With r2SCAN, we obtain for the (010) surface of YAsP4 (space group P21/m) (ending in half a plane of YAs over P) a filled surface-state level above E_v of 0.40 eV and a mean in-plane tensile surface stress of 1.0 N/m.
Calculations on Co3AsO8(001) surface (space group C2/m) (terminated by half a plane of As over 3 O) with r²SCAN+U yield a filled surface-state level above E_v of 0.10 eV, an offset of the empty surface band minimum below the bulk CBM of 0.38 eV and a mean in-plane tensile surface stress of 0.0 N/m.
With r²SCAN+rVV10, we obtain for ordered BaSe0.5S0.5(10-14) surface (space group R-3m) (terminated by Ba2SeS over Ba2SeS) a filled surface-state level above E_v of 0.16 eV and a mean in-plane tensile surface stress of 0.7 N/m.
With r2SCAN, we obtain for MnSe(10-10) surface (space group P63mc) (terminated by MnSe over MnSe) a filled surface-state level above E_v of 0.57 eV and a mean in-plane tensile surface stress of 0.3 N/m.
With r2SCAN, we obtain for Mn2Fe(CN)6(10-11) surface (space group P-31m) (terminated by half a plane of N over C, half a plane of N and MnC) a filled surface-state level above E_v of 0.45 eV, an offset of the empty surface band minimum below the bulk CBM of 0.19 eV and a mean in-plane tensile surface stress of 0.4 N/m.
With r2SCAN, we obtain for ZnAl4O7(110) surface (space group C2/c) (terminated by O over Al) a filled surface-state level above E_v of 0.62 eV, an offset of the empty surface band minimum below the bulk CBM of 0.55 eV and a mean in-plane tensile surface stress of -1.2 N/m.
Calculations on KVO3(120) surface (space group Pbcm) (terminated by O over O and O) with r2SCAN yield a filled surface-state level above E_v of 0.53 eV and a mean in-plane tensile surface stress of 0.2 N/m.
With r2SCAN, we obtain for cubic RuSe2(110) surface (terminated by Se over Ru2Se2) a filled surface-state level above E_v of 0.32 eV and a mean in-plane tensile surface stress of 0.3 N/m.
Calculations on Tl2PbCu(NO2)6(010) surface (space group Fmmm) (terminated by half a plane of Tl2O4 over N) with r2SCAN yield a filled surface-state level above E_v of 0.19 eV, an offset of the empty surface band minimum below the bulk CBM of 0.10 eV and a mean in-plane tensile surface stress of 0.0 N/m.
With r²SCAN+rVV10, we obtain for Sr4As2O(001) surface (space group I4/mmm) (terminated by Sr over As) a filled surface-state level above E_v of 0.32 eV and a mean in-plane tensile surface stress of 1.0 N/m.
With r2SCAN, we obtain for the (001) surface of InOF (space group Fddd) (ending in half a plane of F over O) a filled surface-state level above E_v of 0.55 eV and a mean in-plane tensile surface stress of 3.5 N/m.
Calculations on zircon-type TmVO4(101) surface (terminated by Tm over 2 O) with r2SCAN (remark: 4f levels left out) yield a filled surface-state level above E_v of 0.23 eV and a mean in-plane tensile surface stress of -0.2 N/m.